Computed values

[r2SCAN] diffusion of the interstitial Al along the Σ5 (210)[001] symmetric tilt grain boundary in rock-salt TiN (remark: not checked against measurements): segregation energy from the same defect in bulk TiN (negative if bound) = -7.35 eV